Q: What does ωB97M-V/SMD//B3LYP-D4 give for the second activated complex formed as NH3 breaks the Si–N bond of Si(NHSiH3)2(OH)–NHSiH3 (a cluster mimicking silicon nitride) in aqueous medium (3 further explicit waters, etchant at 1 mol/L, associative path; at this point: Si-N breaks)?
A: The Si-N Wiberg bond order (bond to the leaving group) is 0.22, the intrinsic atomic orbital charge on the central Si is 1.74 e and the intrinsic atomic orbital charge on the leaving N is -0.95 e.